Simulation summary

| Crystal | System | Theory | Direction-averaged hole mass from G0W0 [m0] |
|---|---|---|---|
| tetragonal BaO2 | start: r²SCAN, carriers: holes | G0W0@r²SCAN, with spin-orbit coupling where it matters, averaged at 300 K, over all directions | 2.74 |